First-principles data

Formula & Symmetry & Functional & Formation energy [eV/atom] \\
\hline
Sn$_{4}$AuNi & No. 14 & r2SCAN+rVV10 & -0.07 \\